DFT results

the aqueous cleavage of the Ga-P bond of Ga(OH)2(H2O)-PH2 (a cluster model of GaP) by OH⁻, 4 further explicit waters, etchant at 1 mol/L, hydrolysis by ωB97M-V/SMD//B3LYP-D4 (remark: this method missed its lab check; the vibrations don't confirm a saddle; includes the metal's uptake of water; the metal may hold too few waters) -> electronic energy of the first transition state relative to the separated reactants (Ga-O forms and Ga-P breaks) -27.2 kJ/mol
rhodium aluminide (space group Pm-3m), Ti_Rh by RPBE + defect scattering theory (remark: not checked against measurements; it's magnetic in only some functionals) -> residual resistivity per atomic percent in the dilute limit 26.9 μΩ cm per at.%
Sr-doped polar orthorhombic Hf0.5Zr0.5O2 (Pca2₁) with Sr on 6.25% of cation sites and charge-compensating vacancies on 3.12% of O sites, (001) film, 0% biaxial strain, one Hf15Zr15Sr2O62 SQS by r2SCAN meta-GGA (remark: not checked against measurements) -> unit-cell edge length a 5.290 Å, cell parameter b 5.058 Å, c-axis length 5.128 Å
twin boundary on the (11-23) plane of WC-structure WC by RPBE (remark: not checked against measurements) -> grain boundary energy per unit area 3.737 J/m2
InF3(01-12), reaction InCl* + F* + SiCl4(g) → InCl2* + SiFCl3(g) at a top In atom (originally bonded to 6 F), 1.17 nm^2 surface supercell by ωB97M-V//r²SCAN+rVV10 (remark: not checked against measurements; a state may be metastable) -> ligand uptake energy (negative = exothermic) -0.52 eV
low-density amorphous structure of InGaZnO4 at 5.53 grams per cubic centimetre, Zn atom (bonded to 4 O; 3.45 Å from the defect) at interstitial H (charge -1; as H on metal; nearest metals In at 1.9 Å, In at 2.0 Å, Zn at 2.2 Å, Ga at 3.2 Å and Zn at 3.3 Å) by LAK on r²SCAN geometries (remark: such values missed their lab check; a learned potential made the glass; usually not the lowest form at this charge; the sign means little, as η is near 1) -> electric quadrupole interaction constant C_Q(⁶⁷Zn) 20.2 MHz
amorphous In-Ga-Zn-O (In:Ga:Zn = 1:1:4), Zn atom (bonded to 4 O; 3.18 Å from the defect) at interstitial H (charge -1; as H on metal; nearest metals Zn at 1.7 Å, In at 1.9 Å, Zn at 2.5 Å, In at 2.9 Å and Zn at 3.2 Å) by LAK on r²SCAN geometries (remark: such values missed their lab check; a learned potential made the glass; usually not the lowest form at this charge) -> electric quadrupole interaction constant C_Q(⁶⁷Zn) 21.4 MHz
Cu substitutional at the In site of freestanding single-layer InSe by rev-vdW-DF2 (remark: a lower bound, as the guest's own compounds aren't counted; not checked against measurements) -> neutral defect formation energy (In-rich, Cu from fcc Cu) 1.57 eV, neutral defect formation energy (Se-rich, Cu from fcc Cu) 0.68 eV
niobium disilicide (space group P6_222), freestanding 0.37 nm thick membrane with (10-10) surface orientation, made, 5-atomic-layer slab with two Si-terminated surfaces, each cleaved 0.66 Å above the underlying Si layer by PBEsol on rescaled r²SCAN geometries -> N(EF) 0.450 states/(eV atom)
amorphous SiO2 with 4.1 OH per nm², methoxo(methyl)bis(methylcyclopentadienyl)hafnium adsorbed on a full inhibitor layer of butylphosphonic acid (bound by BuPO3H2 + OH* → PC4H10O3* + H2O; 3.4 per nm²), 1.45 nm² cell by ωB97M-V//r²SCAN+rVV10 (remark: not checked against measurements; one patch of a glass that a learned potential made; the slab has a lower form) -> molecular ΔE_ads (negative for binding) -1.16 eV
wz-CoO(0001) with 5.7 bridging OH nm⁻², as a model of the native oxide on cobalt, reaction Ru(tmm)(CO)3 → Ru(tmm)(CO)2* + CO (Ru(tmm)(CO)3 = tricarbonyl(trimethylenemethane)ruthenium) at a full inhibitor layer of acetic acid (bound by AcOH + OH* → C2H3O2* + H2O; 5.7 per nm²), less one molecule per cell,, 1.40 nm² supercell, gas pressure 10 Pa by transition-state theory on optB88-vdW//r²SCAN+rVV10 (remark: not checked against measurements; this method nearly closes the oxide's gap; with estimated vibrations) -> log10 of the net rate per site in s⁻¹ at 150 °C, for this reaction in the absence of competing ones -16.1, log10 of the net rate per site in s⁻¹ at 250 °C, for this reaction in the absence of competing ones -13.1, log10 of the net rate per site in s⁻¹ at 350 °C, for this reaction in the absence of competing ones -11.1
initially bare monoclinic HfO2(-111), after adsorbing 10.7 HF per nm², removal of one surface atom as HfF4(g), 1.31 nm² cell by r²SCAN+rVV10 (remark: not checked against measurements; a rebuilt layer, which a real surface needn't reach; an upper bound) -> ΔE_removal at the most favorable site found, with any ligands drawn from the surface 2.88 eV